compound, symmetry, expt., theory, bulk modulus [GPa]
NaCrP, "P4/nmm, tetragonal", -, r2SCAN+rVV10, 50
YAl2, "Cmmm, orthorhombic", YAl2 (Fd-3m): bulk modulus 80 GPa, DFT-r2SCAN, 71